Computed values

- W3TeO12 in P1: r2SCAN+U (remark: without LO-TO splitting) ω_max(Γ) 1061 1/cm
- Fe5Pt3 in Cmmm: DFT (r2SCAN) modulus of rigidity 54 GPa, tensile modulus 149 GPa
- V3MoO6 in R3: r2SCAN+U, with HSE06's ε∞ highest zone-centre phonon wavenumber with the longitudinal-optical (LO) correction 697 1/cm, negative-permittivity bandwidth in the 770–1250 cm⁻¹ range 0 1/cm
- TaRhGe in Pnma: DFT (r2SCAN) V/N 15.2 Å^3/atom
- SrCa5O6 in C2/m: DFT (r2SCAN) theoretical density 3.71 g/cm3, signed distance to the hull of all other phases (positive above) 19 meV atom⁻¹, cohesive energy per atom 5.59 eV/atom
- BiMnGaO5 in Pbam: r2SCAN+U V/N 11.5 Å^3/atom
- ilmenite-type MnSnO3: hybrid DFT (HSE06) calculated minimum vertical gap between the valence and conduction bands 2.46 eV
- Ba4Nb25O40 in P2/m: DFT-PBEsol K0 186 GPa